subsurface interstitial N under the W(110) surface, 1.8 N atoms/nm², most stable site 2.15 to 4.3 Å deep by BEEF-vdW on rescaled rev-vdW-DF2 geometries (remark: the same calculation in rev-vdW-DF2 missed its lab check on pure metals) → nitrogen absorption energy (gas reference: NH3 minus 3/2 H2, negative for exothermic uptake) 2.31 eV, E_rel with respect to N_ads 3.32 eV
O absorbed interstitially just under the Al-terminated Al3Ti(110) surface, 1.4 O nm⁻², minimum-energy subsurface site no deeper than 2.15 Å by rev-vdW-DF2 (remark: this method missed its lab check on pure metals) → reaction energy for H2O(g) → O(absorbed) + H2(g) (negative if exothermic) -0.65 eV, E_rel with respect to O_ads 1.33 eV